Computed values

Formula	Symmetry	System	Method	Remark	Result
NaTl₂F₃	I4/mmm	-	r²SCAN	-	density 7.13 g/cm³; energy above competing phases 59 meV/atom; cohesive energy 3.49 eV/atom
scheelite-type SmVO₄	-	-	GGA-PBEsol	-	density 6.00 g/cm³
Zr₂SnO₅	P2₁/c	gap: G0W0, wavelength: 589, thickness: 500	r2SCAN with independent particles and G0W0's gap	-	spread of the onset of absorption between polarisations 0.02 eV; absorption coefficient at 589 nm 0.00 per μm; electronic permittivity by independent particles 5.11; Abbe number 17.8
AgMnBr₃	R3̄	-	r2SCAN+U+rVV10	-	volume 26.0 Å³ per atom
IrO₃	R3̄c	-	r²SCAN	-	volume 10.6 Å³ per atom
YNbCo₂Ge₄	Immm	-	r²SCAN	-	volume 16.0 Å³ per atom
Ac2TiGe2O9	I222	-	r²SCAN	-	electronic permittivity 4.15; lowest optical vibration at Γ 76 cm⁻¹; highest vibration at Γ, with the longitudinal shift 723 cm⁻¹; mean frequency of the polar vibrations 176 cm⁻¹
NaCaAs	Pnma	-	r²SCAN	-	density 2.89 g/cm³; energy above competing phases 34 meV/atom; cohesive energy 3.03 eV/atom
TbB₂C₂	P4/mbm	-	r²SCAN	4f levels left out	calculated band gap 0.00 eV
CaYS₂	R3̄m	-	r2SCAN+rVV10, for the best-conducting or the mean polarisation	-	photon energy at which transitions between bands give an ε2 of 1 for the best-conducting or the mean polarisation 1.00 eV; energy of the lowest plasmon for the best-conducting or the mean polarisation 2.23 eV
HfTiH3	Cmme	-	GGA-PBEsol	-	net magnetic moment 0.00 μB per atom
SrIrP	P2₁3	-	r²SCAN	-	formation energy -1.13 eV per atom